When an Al dopant on a Si site in tetragonal Ba₂MgSi₂O₇ is calculated with HSE06 hybrid DFT (remark: further charges may be stable), the (0/+) level relative to the valence band maximum is 0.82 eV, the (0/+) level's depth below the conduction band minimum is 5.44 eV, the (-/0) level relative to the valence band maximum is 1.13 eV and the (-/0) level's depth below the conduction band minimum is 5.14 eV.
We ran r2SCAN with HSE06 band edges on N on O's site in Zn3O(SO4)2 (P21/m) (site 2e at 0.13 0.25 0.01) and found that its (-/0) level relative to the valence band maximum is 1.95 eV and its (-/0) level's depth below the conduction band minimum is 3.67 eV.
We ran r2SCAN with HSE06 band edges on the H interstitial in orthorhombic LaGaO₃ and found that its (-/+) level relative to the valence band maximum is 4.16 eV and its (-/+) level's depth below the conduction band minimum is 1.26 eV.
When the H interstitial in Ba₂Hf₃O₈ (C2/m) is calculated with r2SCAN with HSE06 band edges, the (-/+) level relative to the valence band maximum is 3.78 eV and the (-/+) level's depth below the conduction band minimum is 1.92 eV.
When a Ge dopant on an In site neighboring a W dopant on an In site in cubic In₂O₃ is calculated with PBE0, the (2+/4+) level relative to the valence band maximum is 2.86 eV.
When Al on Zn's site in AgZnPS4 (Pna21) is calculated with r2SCAN with HSE06 band edges (remark: further charges may be stable), the (-/+) level relative to the valence band maximum is 2.45 eV, the (-/+) level's depth below the conduction band minimum is 0.95 eV, the (3-/-) level relative to the valence band maximum is 3.17 eV and the (3-/-) level's depth below the conduction band minimum is 0.22 eV.
We ran HSE06 hybrid DFT on H vacancy in C10H18N2O8Zn (P21/c) (site 4e at 0.53 0.16 0.41) and found that its (0/+) level relative to the valence band maximum is 0.83 eV, its (0/+) level's depth below the conduction band minimum is 3.77 eV, its (-/0) level relative to the valence band maximum is 3.96 eV and its (-/0) level's depth below the conduction band minimum is 0.64 eV.
We ran PBE0 on a Sr dopant on a Hf site neighboring an Y dopant on a Hf site in HfZrO₄ (Pc) (ordered alloy phase) (remark: the host may rearrange around Sr_Hf–Y_Hf(+1)) and found that its (0/+) level relative to the valence band maximum is 1.04 eV.
When Zr on the Sr site in tetragonal perovskite SrZrO₃ is calculated with HSE06 hybrid DFT (remark: further charges may be stable; The perfect crystal gains by a distortion that a defect or a carrier set off in another calculation, so it is probably unstable at 0 K, and these numbers are for the undistorted form), the (+/2+) level relative to the valence band maximum is 4.68 eV, the (+/2+) level's depth below the conduction band minimum is 0.55 eV, the (0/+) level relative to the valence band maximum is 4.90 eV and the (0/+) level's depth below the conduction band minimum is 0.32 eV.
When a Ge dopant on an As site in monoclinic As₂Se₃ (atomic position 4e: 0.37, 0.2, 0.76) is calculated with HSE06 hybrid DFT (remark: further charges may be stable), the (-/+) level relative to the valence band maximum is 0.84 eV and the (-/+) level's depth below the conduction band minimum is 1.23 eV.
When Ga on Si's site next to a vacancy of Si in 4H-SiC (P63mc) is calculated with r2SCAN meta-GGA (remark: Ga_Si–v_Si(-4) may not be converged; Ga_Si–v_Si can rearrange into a lower defect), the (4-/3-) level relative to the valence band maximum is 2.69 eV.
We ran r2SCAN with HSE06 band edges on a vacant O site in Nb₂P₄O₁₅ (P2₁) (2a site at (0.48, 0.77, 0.72)) (remark: further charges may be stable) and found that its (+/2+) level relative to the valence band maximum is 3.15 eV and its (+/2+) level's depth below the conduction band minimum is 2.19 eV.
When Nb on the Sb site in stibiocolumbite (NbSbO₄) is calculated with HSE06 hybrid DFT, the (+/2+) level relative to the valence band maximum is 2.54 eV, the (+/2+) level's depth below the conduction band minimum is 1.19 eV, the (0/+) level relative to the valence band maximum is 2.69 eV and the (0/+) level's depth below the conduction band minimum is 1.04 eV.
We ran HSE06 hybrid DFT on F on O's site in RbTmP4O12 (P21/c) (site 4e at 0.37 0.03 0.34) (remark: 4f levels left out) and found that its (-/+) level relative to the valence band maximum is 4.78 eV and its (-/+) level's depth below the conduction band minimum is 2.80 eV.
When Cr on Sr's site in Ba2SrO3 (Immm) is calculated with HSE06 hybrid DFT, the (-/0) level relative to the valence band maximum is 3.38 eV and the (-/0) level's depth below the conduction band minimum is 0.17 eV.
We ran HSE06 hybrid DFT on a C dopant on an O site in Au₃ScO₆ (P-1) (Wyckoff site 2i, x = 0.18, y = 0.14, z = 0.65) (remark: further charges may be stable) and found that its (-/0) level relative to the valence band maximum is 1.52 eV, its (-/0) level's depth below the conduction band minimum is 1.02 eV, its (2-/-) level relative to the valence band maximum is 2.10 eV and its (2-/-) level's depth below the conduction band minimum is 0.43 eV.